{"formula": "adsorbed CCHCHCHC on Ru(10-11)", "xc": "r2SCAN+rVV10//rev-vdW-DF2", "remark": "the same calculation in rev-vdW-DF2 missed its lab check", "formation energy (against CH4(g) and H2(g)) [eV]": 4.00}